| crystal | space group | system | theory | remark | result |
|---|---|---|---|---|---|
| InGaAlAs$_{3}$ | P3m1, #156 | (11$\bar{2}$0) surface, 6.2 Å film | PBE+D3(BJ) | doubtful: it includes the strain energy of another functional's geometry | surface energy 0.80 J/m² |
| BiSbN$_{2}$F$_{2}$ | C2/c, #15 | - | r²SCAN+D3(BJ)+SOC | doubtful: it includes the strain energy of another functional's geometry | formation energy -0.75 eV per atom |